Calculations on As on O's site in ZnInGaO4 (R3m) (ordered model, (1 Ga + 3 Zn)-coordinated O site, neutral, 1 unpaired electron, 1e20 defects/cm³, averaged over directions) with HSE06 (partly with r²SCAN force constants) + T-matrix and Boltzmann transport (remark: the same calculation in r2SCAN missed its lab check; leaves out scattering by the defect's spin or reorientation; the real, disordered material conducts heat much less well; probably a little high, from the phonon mesh) yield a relative reduction in κ_ph (300 K) of 44 % and an excess thermal resistivity at room temperature of 31 m K/kW. Calculations on a W_Ga center in hexagonal gallium nitride (q = +1, S = 2/2, n_def = 1×10²⁰ cm⁻³, without phonon–carrier scattering, orientational average) with HSE06 (partly with r²SCAN force constants) + T-matrix and Boltzmann transport (remark: the same calculation in r2SCAN missed its lab check on dopants that give free carriers; the defect's scattering is probably a little low; leaves out scattering by the defect's spin or reorientation; from a small supercell, whose images affect the defect strongly) yield a relative reduction in κ_ph (300 K) of 60 % and an excess thermal resistivity at room temperature of 6.2 m K/kW. Calculations on an As_N center in beta-silicon nitride (6h N site, charge -2, As relaxed off-centre, no free-carrier scattering, 1×10²⁰ cm⁻³, direction-averaged) with PBEsol (partly with r²SCAN force constants) + T-matrix and Boltzmann transport (remark: the same calculation in r2SCAN missed its lab check on dopants that give free carriers; the defect's scattering is probably a little low; may not be converged in the phonon mesh; this method makes the pure crystal's conductivity far too high; a defect's relative effect may be much too large) yield a relative reduction in κ_ph (300 K) of 68 %. Calculations on an In_Zn center in cubic zinc selenide (1×10²⁰ cm⁻³ of defects in the +1 charge state, neglecting phonon-carrier scattering) with r²SCAN + T-matrix and Boltzmann transport (remark: this method missed its lab check on dopants that give free carriers; the defect's scattering is probably a little low) yield a relative reduction in κ_ph (300 K) of 13 % and an excess thermal resistivity at room temperature of 8.4 m K/kW. With r²SCAN + T-matrix and Boltzmann transport, we obtain for an As_N center in wurtzite indium nitride (uncharged defects at 1E20/cm3, mean over crystal directions) (remark: this method missed its lab check) a relative reduction in κ_ph (300 K) of 52 % and an excess thermal resistivity at room temperature of 9.1 m K/kW. With PBEsol (partly with r²SCAN force constants) + T-matrix and Boltzmann transport, we obtain for Co on B's site in BN (F-43m) (neutral, 2 unpaired electrons, 1e20 defects/cm³) (remark: the same calculation in r2SCAN missed its lab check; leaves out scattering by the defect's spin or reorientation; rough, as its electronic state depends on the k-points; the force constants are rough; sensitive to a small gap between the defect's levels) a relative reduction in κ_ph (300 K) of 64 % and an excess thermal resistivity at room temperature of 2.0 m K/kW. Calculations on an As_Zn center in cubic zinc telluride (1×10²⁰ cm⁻³ of defects in the +1 charge state, neglecting phonon-carrier scattering) with r²SCAN + T-matrix and Boltzmann transport (remark: this method missed its lab check on dopants that give free carriers; the defect's scattering is probably a little low) yield a relative reduction in κ_ph (300 K) of 51 % and an excess thermal resistivity at room temperature of 58 m K/kW. With r²SCAN + T-matrix and Boltzmann transport, we obtain for an Er_Ga center in cubic gallium antimonide (zero net charge, vacancy-interstitial-type complex with erbium off-center, concentration 1x10^20 cm^-3) (remark: this method missed its lab check) a relative reduction in κ_ph (300 K) of 71 % and an excess thermal resistivity at room temperature of 66 m K/kW.